According to r²SCAN, the O atom (of those within 4 Å) whose 1s level changes most at interstitial H (charge -1) in amorphous InGaZnO4 (cooled at 3 K/ps) (remark: such values missed their lab check; a learned potential made the glass; most sites include a lasting rearrangement of the glass; most sites probably have a lower form) has a size of the quadrupole coupling C_Q of ¹⁷O (mean over 28 sites) of 3.85 MHz, a size of the quadrupole coupling C_Q of ¹⁷O (lowest of 28 sites) of 1.99 MHz, a size of the quadrupole coupling C_Q of ¹⁷O (highest of 28 sites) of 5.96 MHz, a scatter (1σ) of the size of the quadrupole coupling C_Q of ¹⁷O (over 28 sites) of 1.11 MHz, a size of the quadrupole coupling C_Q of ¹⁷O (mean over the 3 sites where it's bonded to 2 Ga and 1 Zn) of 4.33 MHz and a size of the quadrupole coupling C_Q of ¹⁷O (mean over the 5 sites where it's bonded to 2 In, 1 Ga and 1 Zn) of 3.40 MHz.